Simulation summary

| compound | space group | system | functional | result |
|---|---|---|---|---|
| orthorhombic ScTaGe4 (scandium tantalum germanide) | F222 | - | GGA-PBE | length of lattice vector a 5.180 Å; lattice constant b 8.844 Å; unit cell dimension c 9.028 Å; ρ_calc 8.293 g/cm3; mean nearest-neighbor separation 2.698 Å; average nearest-neighbor distance around Ge (CN = 10) 2.862 Å |
| rhombohedral CaPdBr6 (calcium palladium bromide) | R-3 | point defect Ag_Pd, site fraction 1/4 | GGA-PBE | length of lattice vector a 6.716 Å; unit cell dimension c 18.65 Å; average distance from the dopant site to its 6 nearest neighbors 2.645 Å; ΔV_atom/V_atom 0.992 % |